## CaFI (space group P4/nmm)
HSE06+BSE results
binding energy of the lowest zero-momentum exciton: 0.676 eV
lowest bright exciton energy: 4.950 eV
589 nm refractive index with excitonic contributions included: 2.067

## TlMgYCl6 (space group P312)
PET-OMat-S (machine-learned potential) results
formation energy per atom: -2.08 eV atom⁻¹

## NbGaF6 (space group P312), under biaxial strain of -0.8% in the (0001) plane
HSE06 results
computed E_g^dir: 4.268 eV

## IrNiCu2Al4 (space group Pmmm)
PBEsol results
formation energy per atom: -0.51 eV atom⁻¹

## ordered Hf0.5Ti0.5O2 (space group I4_1md), uniaxial strain ∥ [001]: +1.2%
HSE06 results
computed energy band gap: 3.98 eV
experiment: Hf0.5Ti0.5O2 (orthorhombic, Pbcn): optical gap = 3.42 eV (film, annealed, indirect allowed transition, XPS Hf:Ti 0.38:0.62, optical absorption)

## Cs2Na2TiTe4 (space group C222)
r²SCAN results
one-third of the trace of the high-frequency dielectric tensor: 4.082
mean long-wavelength refractive index: 2.021

## SbGeSi6 (space group R3)
OFR2 results
remark: doubtful: it includes the strain energy of another functional's geometry
formation energy per atom: 0.23 eV atom⁻¹

## MgLuPt2Al2 (space group P-3m1)
HSE06 results
remark: doubtful: it includes the strain energy of another functional's geometry
formation energy per atom: -1.08 eV atom⁻¹

## HgZn4STe4 (space group R3m)
PET-MAD-S 1.6 (machine-learned potential) results
formation energy per atom: -0.53 eV atom⁻¹

## Mn2C (space group Pnnm)
PBEsol+DMFT results
largest screened d-shell local moment in the paramagnetic phase: 1.912 μB
max. instantaneous d moment: 2.640 μB

## Ca4PdZn (space group P4/mmm)
LDA results
near-Fermi-level density of states (DOS, window half-width ≈ 0.2 eV): 0.691 states/eV per atom

## LaPd2Al (space group R-3m)
TM results
computed energy band gap: 0.00 eV